Relaxed structures from a DFT study of cyclo[CH2CH2CH2CH2CH2CH2CH2CH2] adsorbed on Pt(111)

They can include metastable forms and reference structures, such as a clean host or a free molecule. Learned potentials proposed many of the starting structures, and made any amorphous part.

A slab (C8H16Pt76), relaxed in rev-vdW-DF2 with the first 38 atoms held:
100
Lattice="12.1874 0 0 -6.0937 10.5546 0 0 0 25" pbc="T T F"
Pt 0 0 6
Pt 4.811 0.555 6
Pt 9.622 1.111 6
Pt 2.245 1.667 6
Pt 7.056 2.222 6
Pt -0.321 2.777 6
Pt 4.49 3.333 6
Pt 9.301 3.889 6
Pt 1.924 4.444 6
Pt 6.735 5 6
Pt -0.641 5.555 6
Pt 4.169 6.111 6
Pt -3.207 6.666 6
Pt 1.604 7.222 6
Pt 6.414 7.777 6
Pt -0.962 8.333 6
Pt 3.849 8.888 6
Pt -3.528 9.444 6
Pt 1.283 9.999 6
Pt 3.207 0.37 8.283
Pt 8.018 0.926 8.283
Pt 0.641 1.481 8.283
Pt 5.452 2.037 8.283
Pt 10.263 2.592 8.283
Pt 2.886 3.148 8.283
Pt 7.697 3.703 8.283
Pt 0.321 4.259 8.283
Pt 5.132 4.814 8.283
Pt -2.245 5.37 8.283
Pt 2.566 5.925 8.283
Pt 7.377 6.481 8.283
Pt 0 7.036 8.283
Pt 4.811 7.592 8.283
Pt -2.566 8.147 8.283
Pt 2.245 8.703 8.283
Pt -5.132 9.258 8.283
Pt -0.321 9.814 8.283
Pt 4.49 10.369 8.283
Pt 1.609 0.183 10.542
Pt 6.418 0.739 10.543
Pt 11.23 1.294 10.544
Pt 3.855 1.849 10.543
Pt 8.662 2.406 10.543
Pt 1.287 2.96 10.543
Pt 6.096 3.518 10.543
Pt -1.282 4.072 10.543
Pt 3.529 4.624 10.543
Pt 8.339 5.185 10.543
Pt 0.963 5.734 10.544
Pt 5.774 6.293 10.543
Pt -1.602 6.849 10.545
Pt 3.208 7.402 10.542
Pt -4.166 7.961 10.543
Pt 0.644 8.512 10.544
Pt 5.454 9.071 10.546
Pt -1.918 9.627 10.542
Pt 2.889 10.18 10.544
Pt 0.019 0.014 12.836
Pt 4.816 0.564 12.842
Pt 9.624 1.124 12.831
Pt 2.26 1.681 12.837
Pt 7.056 2.231 12.838
Pt -0.307 2.8 12.838
Pt 4.499 3.341 12.841
Pt 9.308 3.904 12.838
Pt 1.934 4.454 12.842
Pt 6.744 5.003 12.842
Pt -0.635 5.565 12.843
Pt 4.178 6.111 12.838
Pt -3.197 6.673 12.843
Pt 1.603 7.225 12.839
Pt 6.43 7.772 12.837
Pt -0.957 8.339 12.842
Pt 3.847 8.885 12.837
Pt -3.513 9.448 12.836
Pt 1.275 10.004 12.839
H 12.122 0.033 15.039
H 9.949 0.711 15.015
H 3.82 9.005 15.09
H 6.12 8.147 15.511
H 9.013 2.043 15.696
C 9.64 1.182 15.988
H -0.834 2.446 15.959
H 3.9 7.599 16.141
C 4.131 8.677 16.122
H -4.823 10.086 16.065
C 6.27 10.211 16.076
H 1.801 10.519 16.058
C 5.648 8.825 16.253
C 8.746 0.188 16.729
C 10.892 1.732 16.668
C -0.212 0.732 17.106
H 5.947 8.44 17.247
C 3.273 9.407 17.171
H 0.685 1.321 17.359
H 10.589 2.332 17.545
H 2.44 8.749 17.469
H 8.31 0.687 17.613
H 11.678 0.234 18.043
H 3.875 9.551 18.083

A slab (C8H16Pt76), relaxed in rev-vdW-DF2 with the first 38 atoms held:
100
Lattice="12.1874 0 0 -6.0937 10.5546 0 0 0 25" pbc="T T F"
Pt 0 0 6
Pt 4.811 0.555 6
Pt 9.622 1.111 6
Pt 2.245 1.667 6
Pt 7.056 2.222 6
Pt -0.321 2.777 6
Pt 4.49 3.333 6
Pt 9.301 3.889 6
Pt 1.924 4.444 6
Pt 6.735 5 6
Pt -0.641 5.555 6
Pt 4.169 6.111 6
Pt -3.207 6.666 6
Pt 1.604 7.222 6
Pt 6.414 7.777 6
Pt -0.962 8.333 6
Pt 3.849 8.888 6
Pt -3.528 9.444 6
Pt 1.283 9.999 6
Pt 3.207 0.37 8.283
Pt 8.018 0.926 8.283
Pt 0.641 1.481 8.283
Pt 5.452 2.037 8.283
Pt 10.263 2.592 8.283
Pt 2.886 3.148 8.283
Pt 7.697 3.703 8.283
Pt 0.321 4.259 8.283
Pt 5.132 4.814 8.283
Pt -2.245 5.37 8.283
Pt 2.566 5.925 8.283
Pt 7.377 6.481 8.283
Pt 0 7.036 8.283
Pt 4.811 7.592 8.283
Pt -2.566 8.147 8.283
Pt 2.245 8.703 8.283
Pt -5.132 9.258 8.283
Pt -0.321 9.814 8.283
Pt 4.49 10.369 8.283
Pt 1.608 0.183 10.543
Pt 6.417 0.739 10.543
Pt 11.231 1.291 10.543
Pt 3.849 1.852 10.542
Pt 8.663 2.403 10.544
Pt 1.285 2.959 10.543
Pt 6.094 3.517 10.543
Pt -1.28 4.066 10.542
Pt 3.53 4.628 10.544
Pt 8.342 5.178 10.543
Pt 0.964 5.737 10.544
Pt 5.779 6.293 10.543
Pt -1.6 6.846 10.543
Pt 3.211 7.405 10.544
Pt -4.164 7.958 10.544
Pt 0.643 8.517 10.544
Pt 5.46 9.07 10.542
Pt -1.922 9.626 10.544
Pt 2.891 10.181 10.543
Pt 0.01 0.006 12.842
Pt 4.812 0.57 12.835
Pt 9.639 1.125 12.838
Pt 2.252 1.671 12.842
Pt 7.066 2.238 12.836
Pt -0.309 2.782 12.842
Pt 4.5 3.34 12.842
Pt 9.31 3.895 12.842
Pt 1.936 4.441 12.838
Pt 6.744 5.005 12.841
Pt -0.637 5.549 12.839
Pt 4.185 6.112 12.838
Pt -3.207 6.667 12.839
Pt 1.617 7.22 12.831
Pt 6.423 7.781 12.842
Pt -0.967 8.331 12.836
Pt 3.871 8.896 12.838
Pt -3.528 9.45 12.838
Pt 1.302 10.018 12.835
H 1.321 7.66 15.016
H 1.305 9.933 15.038
H -0.853 8.286 15.087
H 5.09 0.181 15.506
H 2.322 6.378 15.698
C 1.68 7.228 15.989
H 3.388 8.501 15.957
H 7.309 0.806 16.06
H 0.009 5.911 16.061
C -1.077 8.679 16.118
H -2.175 8.772 16.136
C 1.014 10.277 16.073
C -0.493 10.087 16.249
C 0.469 6.664 16.73
C 2.571 8.268 16.668
C 1.928 9.594 17.106
C -0.631 7.646 17.169
H -0.776 10.486 17.242
H 2.751 10.281 17.361
H -1.502 7.04 17.464
H 3.058 7.804 17.545
H 0.82 6.105 17.616
H 1.362 9.452 18.041
H -0.321 8.18 18.082

A slab (C8H16Pt76), relaxed in rev-vdW-DF2 with the first 38 atoms held:
100
Lattice="12.1874 0 0 -6.0937 10.5546 0 0 0 25" pbc="T T F"
Pt 0 0 6
Pt 4.811 0.555 6
Pt 9.622 1.111 6
Pt 2.245 1.667 6
Pt 7.056 2.222 6
Pt -0.321 2.777 6
Pt 4.49 3.333 6
Pt 9.301 3.889 6
Pt 1.924 4.444 6
Pt 6.735 5 6
Pt -0.641 5.555 6
Pt 4.169 6.111 6
Pt -3.207 6.666 6
Pt 1.604 7.222 6
Pt 6.414 7.777 6
Pt -0.962 8.333 6
Pt 3.849 8.888 6
Pt -3.528 9.444 6
Pt 1.283 9.999 6
Pt 3.207 0.37 8.283
Pt 8.018 0.926 8.283
Pt 0.641 1.481 8.283
Pt 5.452 2.037 8.283
Pt 10.263 2.592 8.283
Pt 2.886 3.148 8.283
Pt 7.697 3.703 8.283
Pt 0.321 4.259 8.283
Pt 5.132 4.814 8.283
Pt -2.245 5.37 8.283
Pt 2.566 5.925 8.283
Pt 7.377 6.481 8.283
Pt 0 7.036 8.283
Pt 4.811 7.592 8.283
Pt -2.566 8.147 8.283
Pt 2.245 8.703 8.283
Pt -5.132 9.258 8.283
Pt -0.321 9.814 8.283
Pt 4.49 10.369 8.283
Pt 1.604 0.18 10.545
Pt 6.415 0.739 10.544
Pt 11.224 1.295 10.543
Pt 3.849 1.843 10.54
Pt 8.661 2.406 10.545
Pt 1.284 2.955 10.542
Pt 6.097 3.515 10.545
Pt -1.279 4.072 10.543
Pt 3.531 4.623 10.542
Pt 8.341 5.181 10.546
Pt 0.966 5.737 10.544
Pt 5.776 6.291 10.543
Pt -1.596 6.849 10.541
Pt 3.21 7.403 10.545
Pt -4.167 7.958 10.544
Pt 0.645 8.518 10.542
Pt 5.454 9.07 10.544
Pt -1.92 9.624 10.543
Pt 2.885 10.186 10.54
Pt 0.006 0.018 12.838
Pt 4.82 0.559 12.841
Pt 9.629 1.118 12.843
Pt 2.252 1.673 12.842
Pt 7.066 2.219 12.842
Pt -0.314 2.784 12.841
Pt 4.496 3.324 12.831
Pt 9.316 3.889 12.842
Pt 1.921 4.444 12.834
Pt 6.753 4.992 12.847
Pt -0.635 5.56 12.843
Pt 4.164 6.114 12.832
Pt -3.188 6.671 12.834
Pt 1.598 7.231 12.839
Pt 6.425 7.794 12.833
Pt -0.956 8.34 12.842
Pt 3.845 8.907 12.835
Pt -3.515 9.457 12.837
Pt 1.288 10.004 12.842
H 4.383 6.214 14.959
H 6.117 7.572 14.966
H 6.618 5.165 15.061
H 3.131 5.18 15.653
H -4.828 8.562 15.732
C 3.99 5.808 15.938
C 6.551 7.853 15.969
H 2.879 7.649 16.119
H 4.952 9.301 16.097
H 4.904 3.881 16.241
C 6.534 5.246 16.185
H 8.221 6.536 16.305
H 7.178 4.434 16.562
C 5.083 4.923 16.557
C 7.157 6.585 16.592
C 3.457 6.975 16.778
C 5.489 8.614 16.778
H 2.728 6.558 17.496
H 6.025 9.262 17.494
C 4.478 7.788 17.574
H 4.976 4.927 17.658
H 7.147 6.677 17.694
H 3.916 8.484 18.219
H 5.017 7.12 18.27

A slab (C8H16Pt76), relaxed in rev-vdW-DF2 with the first 38 atoms held:
100
Lattice="12.1874 0 0 -6.0937 10.5546 0 0 0 25" pbc="T T F"
Pt 0 0 6
Pt 4.811 0.555 6
Pt 9.622 1.111 6
Pt 2.245 1.667 6
Pt 7.056 2.222 6
Pt -0.321 2.777 6
Pt 4.49 3.333 6
Pt 9.301 3.889 6
Pt 1.924 4.444 6
Pt 6.735 5 6
Pt -0.641 5.555 6
Pt 4.169 6.111 6
Pt -3.207 6.666 6
Pt 1.604 7.222 6
Pt 6.414 7.777 6
Pt -0.962 8.333 6
Pt 3.849 8.888 6
Pt -3.528 9.444 6
Pt 1.283 9.999 6
Pt 3.207 0.37 8.283
Pt 8.018 0.926 8.283
Pt 0.641 1.481 8.283
Pt 5.452 2.037 8.283
Pt 10.263 2.592 8.283
Pt 2.886 3.148 8.283
Pt 7.697 3.703 8.283
Pt 0.321 4.259 8.283
Pt 5.132 4.814 8.283
Pt -2.245 5.37 8.283
Pt 2.566 5.925 8.283
Pt 7.377 6.481 8.283
Pt 0 7.036 8.283
Pt 4.811 7.592 8.283
Pt -2.566 8.147 8.283
Pt 2.245 8.703 8.283
Pt -5.132 9.258 8.283
Pt -0.321 9.814 8.283
Pt 4.49 10.369 8.283
Pt 1.61 0.18 10.543
Pt 6.415 0.741 10.542
Pt 11.229 1.292 10.544
Pt 3.851 1.848 10.543
Pt 8.66 2.406 10.543
Pt 1.285 2.955 10.542
Pt 6.096 3.517 10.544
Pt -1.279 4.067 10.544
Pt 3.53 4.626 10.544
Pt 8.344 5.182 10.543
Pt 0.965 5.735 10.543
Pt 5.777 6.294 10.544
Pt -1.598 6.847 10.544
Pt 3.209 7.406 10.544
Pt -4.161 7.959 10.542
Pt 0.644 8.515 10.544
Pt 5.458 9.07 10.543
Pt -1.92 9.627 10.543
Pt 2.889 10.183 10.543
Pt 0.018 0.014 12.838
Pt 4.818 0.56 12.842
Pt 9.632 1.127 12.836
Pt 2.257 1.671 12.842
Pt 7.066 2.229 12.842
Pt -0.311 2.784 12.842
Pt 4.502 3.33 12.838
Pt 9.31 3.894 12.841
Pt 1.929 4.438 12.839
Pt 6.752 5 12.838
Pt -0.641 5.556 12.84
Pt 4.184 6.109 12.831
Pt -3.199 6.67 12.843
Pt 1.599 7.22 12.836
Pt 6.437 7.785 12.838
Pt -0.962 8.339 12.838
Pt 3.869 8.906 12.834
Pt -3.517 9.45 12.842
Pt 1.285 10.014 12.835
H 3.876 6.531 15.012
H 3.895 8.803 15.035
H 1.711 7.191 15.087
H 1.601 9.642 15.507
H 4.855 5.231 15.694
C 4.229 6.092 15.985
H 5.958 7.335 15.956
H 2.534 4.804 16.055
C 1.495 7.587 16.119
H 0.398 7.698 16.139
C 3.612 9.151 16.07
H 3.83 10.232 16.057
C 2.101 8.986 16.249
C 3.008 5.547 16.726
C 5.136 7.116 16.666
C 4.516 8.454 17.102
C 1.927 6.547 17.169
H 1.827 9.39 17.242
H 5.351 9.127 17.354
H 1.046 5.956 17.467
H 5.614 6.644 17.544
H 3.35 4.979 17.61
H 3.95 8.323 18.038
H 2.248 7.075 18.081

A slab (C8H16Pt76), relaxed in rev-vdW-DF2 with the first 38 atoms held:
100
Lattice="12.1874 0 0 -6.0937 10.5546 0 0 0 25" pbc="T T F"
Pt 0 0 6
Pt 4.811 0.555 6
Pt 9.622 1.111 6
Pt 2.245 1.667 6
Pt 7.056 2.222 6
Pt -0.321 2.777 6
Pt 4.49 3.333 6
Pt 9.301 3.889 6
Pt 1.924 4.444 6
Pt 6.735 5 6
Pt -0.641 5.555 6
Pt 4.169 6.111 6
Pt -3.207 6.666 6
Pt 1.604 7.222 6
Pt 6.414 7.777 6
Pt -0.962 8.333 6
Pt 3.849 8.888 6
Pt -3.528 9.444 6
Pt 1.283 9.999 6
Pt 3.207 0.37 8.283
Pt 8.018 0.926 8.283
Pt 0.641 1.481 8.283
Pt 5.452 2.037 8.283
Pt 10.263 2.592 8.283
Pt 2.886 3.148 8.283
Pt 7.697 3.703 8.283
Pt 0.321 4.259 8.283
Pt 5.132 4.814 8.283
Pt -2.245 5.37 8.283
Pt 2.566 5.925 8.283
Pt 7.377 6.481 8.283
Pt 0 7.036 8.283
Pt 4.811 7.592 8.283
Pt -2.566 8.147 8.283
Pt 2.245 8.703 8.283
Pt -5.132 9.258 8.283
Pt -0.321 9.814 8.283
Pt 4.49 10.369 8.283
Pt 1.606 0.183 10.544
Pt 6.418 0.734 10.543
Pt 11.228 1.292 10.543
Pt 3.855 1.849 10.542
Pt 8.662 2.402 10.543
Pt 1.287 2.96 10.543
Pt 6.099 3.514 10.544
Pt -1.281 4.072 10.543
Pt 3.537 4.626 10.541
Pt 8.342 5.182 10.544
Pt 0.968 5.737 10.543
Pt 5.778 6.294 10.543
Pt -1.601 6.85 10.543
Pt 3.213 7.401 10.543
Pt -4.168 7.962 10.542
Pt 0.644 8.513 10.545
Pt 5.454 9.069 10.542
Pt -1.923 9.627 10.543
Pt 2.889 10.176 10.542
Pt 4.82 0.561 12.841
Pt 9.626 1.103 12.837
Pt 2.263 1.667 12.837
Pt 7.055 2.223 12.839
Pt -0.305 2.776 12.829
Pt 4.499 3.338 12.843
Pt 9.296 3.886 12.834
Pt 1.948 4.452 12.837
Pt 6.736 5.006 12.838
Pt -0.621 5.573 12.834
Pt 4.18 6.117 12.842
Pt -3.204 6.68 12.836
Pt 1.621 7.235 12.839
Pt 6.423 7.781 12.842
Pt -0.951 8.348 12.838
Pt 3.86 8.893 12.841
Pt -3.517 9.45 12.842
Pt 1.292 10.005 12.842
Pt -6.08 10.55 12.837
H -0.598 3.145 14.994
H 9.419 3.795 15.052
H -0.589 5.409 15.058
H -2.89 6.237 15.521
H 0.374 1.829 15.66
H 10.235 1.393 15.973
C -0.259 2.682 15.962
H 1.469 3.926 15.986
C 9.188 4.171 16.09
H 8.091 4.279 16.097
C -0.884 5.737 16.095
H -0.667 6.817 16.106
C -2.396 5.567 16.254
C 10.698 2.119 16.67
C 0.636 3.693 16.677
C 9.609 3.107 17.12
C 0.006 5.022 17.128
H -2.682 5.95 17.253
H 8.725 2.508 17.392
H 0.836 5.692 17.406
H 11.026 1.53 17.545
H 1.099 3.205 17.554
H 9.918 3.615 18.048
H -0.574 4.873 18.053
